Computed values

Task: estimate the hybrid DFT (HSE06) result for a V_Ta (q = 0) center in Ta₃W (R-3m) (32-atom host supercell).
Answer: mean density of states in a window of roughly ±0.4 eV centred on EF 0.825 states/eV per atom

Q: What does DFT (r2SCAN) give for K₂TlCl₃(001) (Immm) (t_film = 13.3 Å)?
A: The conduction band minimum below the vacuum level is 0.94 eV.

Task: estimate the PBEsol+D3(BJ) result for carbon(111) (Fd-3m) (d_slab = 8.2 Å, hydrogen termination).
Answer: IP 3.54 eV

Task: estimate the hybrid DFT (HSE06) result for the (100) surface of GdNiO3 (Pnma) (8.2 Å film) (remark: doubtful: the result may owe much to the strain of another method's geometry).
Answer: IP 6.31 eV

Task: estimate the DFT (PBEsol) result for orthorhombic LuGaO₃(100) (t_film = 11.0 Å).
Answer: IP 6.28 eV

Task: estimate the r2SCAN+SOC result for a La_Y (q = 0) center (site 1 of 2) in LaY₃Pd₁₂ (P4/mmm) (32-atom host supercell).
Answer: mean density of states in a window of roughly ±0.4 eV centred on EF 0.383 states/eV per atom

Q: What does DFT (r2SCAN) give for a Niᵢ (q = 0) center in Ni₂AuSn₄ (R-3m) (28-atom host supercell)?
A: The mean density of states in a window of roughly ±0.4 eV centred on EF is 0.357 states/eV per atom.

Q: What does hybrid DFT (HSE06) give for a V_Sc (q = 0) center in ordered Sc₀.₄Al₀.₆N (Imm2) (50-atom supercell, elemental reference states) (remark: doubtful: it includes the strain energy of another functional's geometry)?
A: The E_form is 9.32 eV.